{"compound": "NiBa2", "space_group": "P6_3mc, No. 186", "method": "r2SCAN+rVV10", "ε1 at 633 nm": -0.71, "imaginary part of the dielectric function at 633 nm": 13}